At the r2SCAN meta-GGA level, Ga₃AsP₂O₁₂ (No. 5) (under biaxial strain of -0.8% in the (100) plane) shows a ΔE vs. the undeformed cell of 0.436 meV/atom and an average in-plane stress (tensile positive) of -0.658 GPa.

According to SevenNet-0 (machine-learned potential), Sr₃BPO₃ (No. 194) has a compression modulus of 49 GPa.

According to WC, MgZn₃Se₄ (No. 156) has a computed electronic band gap of 1.44 eV.

At the GGA-PBEsol level, FeNi₃B₂ (No. 42) (+3% [010] uniaxial strain) (remark: not the ground state) shows a near-Fermi-level density of states (DOS, window half-width ≈ 0.2 eV) of 0.804 states/eV per atom, a spin polarization near the Fermi level of -29.27 %, a largest on-site spin moment of 1.854 Bohr magnetons, a ΔE vs. the undeformed cell of 7.266 meV/atom and a σ (uniaxial, tension positive) of 8.832 GPa.

At the MACE-MPA-0 (machine-learned potential) level, Y₂TiO₅ (No. 63) shows a mean atomic volume of 14.9 Å^3/atom.

At the GGA-PBEsol level, MoAg (No. 65) (-1% [001] uniaxial strain) shows a lattice parameter a of 3.745 Å, a unit-cell parameter b of 3.739 Å, a unit-cell edge length c of 4.458 Å, a ρ_calc of 10.84 g/cm3, an avg. NN distance rNN of 2.646 Å and a shortest Ag–neighbor distance in the first coordination shell of 2.646 Å.

According to PET-OMat-S (machine-learned potential), Cs₂RbInF₆ (No. 225) (-4.5% [111] uniaxial strain) has a ΔE vs. the undeformed cell of 3.210 meV/atom and a σ (uniaxial, tension positive) of -1.093 GPa.

At the GGA-PBE level, W₂TiRuO₈ (No. 10) (under biaxial strain of +3% in the (001) plane) shows a near-Fermi-level density of states (DOS, window half-width ≈ 0.4 eV) of 0.489 states/eV per atom, a ΔE vs. the undeformed cell of 14.38 meV/atom and an average in-plane stress (tensile positive) of 6.976 GPa.